DFT results

Calculations on the etch step (*O)3Si(CH3) + HF(g) → (*O)2SiF(CH3) + *OH (HF breaking the Si-O back bond) on SiO₂ (amorphous, Si-CH₃ coverage 4.1 nm⁻²) (initial d(Si-O) = 1.61, 1.64, 1.66 Å and d(Si-C) = 1.84 Å at the reacting Si, 1.66 Å bond broken, cell area 1.45 nm²) with r²SCAN+rVV10 (remark: this method missed its lab check on barriers; may include the release of crowding strain; one patch of a glass that a learned potential made; one site of one small amorphous model) yield an energy barrier from the adsorbed reactants to the transition state of 1.21 eV, a transition-state energy relative to the separated reactants of 0.77 eV and a reverse barrier height of 2.45 eV.

Calculations on the reaction Si-H* + SiMe3(NMe2) → Si-NMe2* + SiHMe3 (SiMe3(NMe2) = (dimethylamino)trimethylsilane) on H-terminated Si(110) (one H per top-layer Si atom) (1.25 nm² supercell) with r²SCAN+rVV10 (remark: this method missed its lab check on barriers) yield an Ea from the adsorbed state of 2.27 eV and a transition-state energy relative to the separated reactants of 1.85 eV.